{"formula": "La₃CuSiSe₇", "sg": "P6₃, No. 173", "xc": "r2SCAN+rVV10", "hole mass in the lightest direction [mₑ]": 1.33, "hole mass in the heaviest direction [mₑ]": 4.98, "distance from the holes' edge to the other spin's [eV]": 0.00, "holes' distance to the next band at their edge [eV]": 0.15}
{"formula": "CaMg7Ni2O10", "sg": "C2/m", "xc": "r2SCAN+U+rVV10", "hole mass in the lightest direction [mₑ]": 2.29, "hole mass in the heaviest direction [mₑ]": 4.21, "distance from the holes' edge to the other spin's [eV]": 0.00, "holes' distance to the next band at their edge [eV]": 0.14}
{"formula": "TlSmS₂", "sg": "R3̄m, No. 166", "xc": "r2SCAN+rVV10", "hole mass in the lightest direction [mₑ]": 0.22, "hole mass in the heaviest direction [mₑ]": 0.53, "distance from the holes' edge to the other spin's [eV]": 0.00, "holes' distance to the next band at their edge [eV]": 1.16}
{"formula": "gallium(III) sulfide", "sg": "Cmc2₁, No. 36", "xc": "r2SCAN+rVV10", "hole mass in the lightest direction [mₑ]": 0.56, "hole mass in the heaviest direction [mₑ]": 23.05, "distance from the holes' edge to the other spin's [eV]": 0.00, "holes' distance to the next band at their edge [eV]": 0.12}
{"formula": "AsS₃", "sg": "P4₁32, No. 213", "xc": "r2SCAN+rVV10", "hole mass in the lightest direction [mₑ]": 2.46, "hole mass in the heaviest direction [mₑ]": 2.46, "distance from the holes' edge to the other spin's [eV]": 0.00, "holes' distance to the next band at their edge [eV]": 0.45}
{"formula": "GaS₂", "sg": "P1̄, No. 2", "xc": "r2SCAN+rVV10", "hole mass in the lightest direction [mₑ]": 1.74, "hole mass in the heaviest direction [mₑ]": 5.32, "distance from the holes' edge to the other spin's [eV]": 0.00, "holes' distance to the next band at their edge [eV]": 1.94}